Calculated properties

| formula | symmetry | system | method | ρλ along the c-axis [10⁻¹⁶ Ω m²] |
|---|---|---|---|---|
| Hf$_{2}$ZrC$_{3}$ | P$\bar{3}$m1 | in the Hf$_{2}$TiC$_{3}$ lattice | GGA-PBEsol | 26.66 |
| W$_{4}$Ti | R$\bar{3}$m | - | GGA-PBEsol | 14.22 |
| Al$_{2}$NbRu$_{3}$ | P4/mmm | - | GGA-PBEsol | 11.88 |
| ZnCu$_{2}$P$_{2}$ | I4/mmm | in the LiCu$_{2}$P$_{2}$ lattice | GGA-PBEsol | 17.17 |
| YCo$_{2}$Ge$_{2}$ | I4/mmm | - | GGA-PBEsol | 10.07 |
| TiTaCo$_{2}$ | P4/mmm | - | GGA-PBE | 16.25 |
| TaWSe$_{4}$ | P$\bar{6}$m2 | - | PBE+D3(BJ) | 232.5 |
| ZrTi$_{2}$N$_{3}$ | P$\bar{3}$m1 | - | GGA-PBE | 7.263 |